Q: What does r2SCAN give for PtRhSr₄ [C2/c]?
A: The ρ × λ (worst axis) is 59.7 ×10⁻¹⁶ Ω m².